Calculations on antimony at the germanium position in a sheet of GeCrTe3 (site fraction 1/6) with DFT-PBE (remark: doubtful: it includes the strain energy of another functional's geometry) yield a substitution energy of 0.33 eV. Calculations on Al2GaNi2 (P3m1, No. 156) with SevenNet-0 (machine-learned potential) yield a Voigt–Reuss–Hill shear modulus of 39.39 GPa, an E_Hill of 107.5 GPa, an elastic constant C11 of 180.5 GPa, an elastic constant C12 of 105.6 GPa, an elastic constant C13 of 96.49 GPa and an elastic constant C33 of 231.3 GPa. With DFT-PBE, we obtain for a neutral antimony-on-zinc antisite (site 5 of 6) in GaZn2Li2Sb (Pm, No. 6) (36-site supercell) an average nearest-neighbor outward relaxation at the defect site of 0.228 Å and a largest displacement magnitude among host-lattice atoms of 0.492 Å. With DFT-PBEsol, we obtain for the (010) surface of Ga (Cmce) (11.5 Å film) an electron work function of 4.54 eV. When Ga (Cmce) is measured, the work function is 4.25 eV. With DFT-PBEsol, we obtain for Sn substituting for Ga (site 2 of 2) in Ga2NbSbO8 (Cm) (1 in 8) a substitution energy of 1.55 eV. With DFT-PBEsol, we obtain for zinc at the gallium position in a sheet of GaSe (site fraction 1/18) a cell parameter a of 3.775 Å, a geometric thickness (center to center of the outermost atoms) of 4.836 Å, a mean dopant-site bond length (CN = 4) of 2.435 Å and a relative change in area per atom of 0.904 %. With LAK, we obtain for aluminum at the silicon position (next to 4 Si) in Si3C (P-4m2, No. 115) (doped with 16.7% aluminum) a D(E) averaged from about 0.4 eV below to about 0.4 eV above E_F of 0.193 states/eV per atom. Calculations on NbTaC2 (C2/m, No. 12) with DFT-PBE yield a formation energy of -0.65 eV per atom.